DFT results

Formula  Symmetry  Case  Functional  Remark  Result
C<sub>2</sub>As<sub>2</sub>Te  P-3m1  free-standing 2D crystal, layer number N = 1  PBE+D3(BJ)  -  avg. NN distance r<sub>NN</sub> 2.082 Å; thickness excluding van der Waals radii 6.435 Å; lattice constant a 3.146 Å
MnFePBr  Pmm2  sheet, 3 layers  rVV10  -  avg. NN distance r<sub>NN</sub> 2.343 Å; thickness excluding van der Waals radii 14.99 Å; average layer spacing d<sub>avg</sub> 5.869 Å
chalcopyrite AgGaS<sub>2</sub> (110)  -  6.1 Å thick film  DFT-r2SCAN  -  avg. NN distance r<sub>NN</sub> 2.283 Å; slab thickness d between the centres of the outermost atoms 4.862 Å; shortest nearest-neighbor distance 2.160 Å
alpha-PbO2-type SnO<sub>2</sub> (010)  Pbcn  5.8 Å thick film  DFT-PBE  -  avg. NN distance r<sub>NN</sub> 2.009 Å; slab thickness d between the centres of the outermost atoms 4.727 Å; shortest nearest-neighbor distance 1.996 Å
TiZrNTe<sub>2</sub>  R3m  free-standing 2D crystal, layer number N = 1  PBE+D3(BJ)  -  avg. NN distance r<sub>NN</sub> 2.477 Å; thickness excluding van der Waals radii 6.399 Å; lattice constant a 3.369 Å
rock-salt CaSe (001)  Fm-3m  5.9 Å thick film  DFT-PBEsol  -  avg. NN distance r<sub>NN</sub> 2.888 Å; slab thickness d between the centres of the outermost atoms 3.080 Å; shortest nearest-neighbor distance 2.888 Å
HfTaN<sub>2</sub> (11-20)  P-6m2  4.6 Å thick film  DFT-PBE  -  avg. NN distance r<sub>NN</sub> 2.046 Å; slab thickness d between the centres of the outermost atoms 2.971 Å; shortest nearest-neighbor distance 1.983 Å
matlockite-type BaFI (100)  -  6.9 Å thick film  DFT-PBEsol  -  avg. NN distance r<sub>NN</sub> 2.883 Å; slab thickness d between the centres of the outermost atoms 4.934 Å; shortest nearest-neighbor distance 2.529 Å
ZrWC<sub>2</sub>  -  (11-20) surface slab, ca. 9 Å thick, in the ordered crystal's own setting, outermost W sites occupied by Mo  DFT-PBEsol  -  avg. NN distance r<sub>NN</sub> 2.136 Å; thickness excluding van der Waals radii 7.909 Å; distance from a substituted site to the nearest host atom in the film 2.025 Å
BaCP<sub>2</sub> (10-10)  R-3m  7.5 Å thick film  DFT-PBEsol  -  avg. NN distance r<sub>NN</sub> 1.988 Å; slab thickness d between the centres of the outermost atoms 7.799 Å; shortest nearest-neighbor distance 1.627 Å
R-Nb2O5  C2/m  (100) surface, 6.5 Å film  DFT-PBE  -  avg. NN distance r<sub>NN</sub> 1.870 Å; slab thickness d between the centres of the outermost atoms 4.618 Å; shortest nearest-neighbor distance 1.810 Å
In2TeSe  -  (110) film, about 9 Å thick ({100} on the underlying cubic axes), with Mn for the outermost In  DFT-PBE  -  avg. NN distance r<sub>NN</sub> 2.861 Å; thickness excluding van der Waals radii 6.542 Å; distance from a substituted site to the nearest host atom in the film 2.784 Å
rock-salt CsCl (001)  Fm-3m  6.9 Å thick film  DFT-PBEsol  -  avg. NN distance r<sub>NN</sub> 3.369 Å; slab thickness d between the centres of the outermost atoms 3.412 Å; shortest nearest-neighbor distance 3.369 Å
high-temperature BaGeO<sub>3</sub> (001)  -  19.3 Å thick film  DFT-r2SCAN  -  avg. NN distance r<sub>NN</sub> 1.925 Å; slab thickness d between the centres of the outermost atoms 17.21 Å; shortest nearest-neighbor distance 1.710 Å
CrTiHfN3  Imm2  (010) surface, 4.3 Å film  DFT-r2SCAN  -  avg. NN distance r<sub>NN</sub> 2.087 Å; slab thickness d between the centres of the outermost atoms 2.587 Å; shortest nearest-neighbor distance 2.042 Å
Ge<sub>2</sub>SbAlSe<sub>5</sub>  P3m1  free-standing 2D crystal, layer number N = 1  rev-vdW-DF2  -  avg. NN distance r<sub>NN</sub> 2.729 Å; thickness excluding van der Waals radii 13.07 Å; lattice constant a 3.904 Å
D022 TaAl3  I4/mmm  (100) surface, 11.5 Å film  DFT-PBEsol  -  avg. NN distance r<sub>NN</sub> 2.693 Å; slab thickness d between the centres of the outermost atoms 9.622 Å; shortest nearest-neighbor distance 2.647 Å
Mg<sub>3</sub>Sn (0001)  P6<sub>3</sub>/mmc  10.3 Å thick film  DFT (LDA)  -  avg. NN distance r<sub>NN</sub> 3.058 Å; slab thickness d between the centres of the outermost atoms 7.734 Å; shortest nearest-neighbor distance 3.045 Å
KCaCO<sub>3</sub>F (11-20)  P-6m2  12.9 Å thick film  DFT-PBE  -  avg. NN distance r<sub>NN</sub> 1.782 Å; slab thickness d between the centres of the outermost atoms 12.37 Å; shortest nearest-neighbor distance 1.269 Å
Al  -  (110) surface slab, ≈7 Å thick, Al → Ag substitution at the outermost Al sites  DFT-PBEsol  -  avg. NN distance r<sub>NN</sub> 2.690 Å; thickness excluding van der Waals radii 5.365 Å; distance from a substituted site to the nearest host atom in the film 2.682 Å
B1 LiCl (110)  -  5.4 Å thick film  DFT-r2SCAN  -  avg. NN distance r<sub>NN</sub> 2.493 Å; slab thickness d between the centres of the outermost atoms 3.638 Å; shortest nearest-neighbor distance 2.423 Å
CsCl-type NiMn (110)  -  8.1 Å thick film  DFT-PBEsol  -  avg. NN distance r<sub>NN</sub> 2.432 Å; slab thickness d between the centres of the outermost atoms 6.219 Å; shortest nearest-neighbor distance 2.373 Å
Ta<sub>2</sub>Co (101)  I4/mcm  9.7 Å thick film  DFT-PBE  -  avg. NN distance r<sub>NN</sub> 2.520 Å; slab thickness d between the centres of the outermost atoms 8.086 Å; shortest nearest-neighbor distance 2.420 Å
MnP  -  (100) film, about 8 Å thick, with As for the outermost P  DFT (LDA)  doubtful  avg. NN distance r<sub>NN</sub> 2.251 Å; thickness excluding van der Waals radii 7.460 Å; distance from a substituted site to the nearest host atom in the film 2.381 Å
TaNb2  Fmmm  (001) surface, 14.0 Å film  DFT-PBE  -  avg. NN distance r<sub>NN</sub> 2.806 Å; slab thickness d between the centres of the outermost atoms 11.49 Å; shortest nearest-neighbor distance 2.781 Å
clinoenstatite-type MgGeO<sub>3</sub> (001)  -  7.6 Å thick film  DFT-PBEsol  doubtful: the cell's symmetry or starting geometry may have kept it from a lower structure  avg. NN distance r<sub>NN</sub> 1.802 Å; slab thickness d between the centres of the outermost atoms 6.457 Å; shortest nearest-neighbor distance 1.709 Å
CaGeN<sub>2</sub> (110)  I-42d  5.7 Å thick film  DFT-PBEsol  -  avg. NN distance r<sub>NN</sub> 1.954 Å; slab thickness d between the centres of the outermost atoms 4.508 Å; shortest nearest-neighbor distance 1.754 Å
TiWSi<sub>4</sub> (010)  Amm2  6.7 Å thick film  DFT-PBEsol  -  avg. NN distance r<sub>NN</sub> 2.514 Å; slab thickness d between the centres of the outermost atoms 5.567 Å; shortest nearest-neighbor distance 2.449 Å
NbAsP (100)  C2/m  8.0 Å thick film  DFT-PBE  -  avg. NN distance r<sub>NN</sub> 2.571 Å; slab thickness d between the centres of the outermost atoms 6.055 Å; shortest nearest-neighbor distance 2.454 Å
Ni<sub>3</sub>Fe  -  (111) surface slab, ≈8 Å thick, Ni → Pd substitution at the outermost Ni sites  DFT-PBEsol  -  avg. NN distance r<sub>NN</sub> 2.444 Å; thickness excluding van der Waals radii 6.479 Å; distance from a substituted site to the nearest host atom in the film 2.485 Å
MoNi<sub>3</sub> (100)  Pmmn  8.4 Å thick film  DFT-PBEsol  -  avg. NN distance r<sub>NN</sub> 2.455 Å; slab thickness d between the centres of the outermost atoms 6.204 Å; shortest nearest-neighbor distance 2.433 Å
In<sub>2</sub>GaAl<sub>2</sub>Sb<sub>5</sub> (100)  Imm2  4.5 Å thick film  DFT-PBE  -  avg. NN distance r<sub>NN</sub> 2.689 Å; slab thickness d between the centres of the outermost atoms 2.963 Å; shortest nearest-neighbor distance 2.643 Å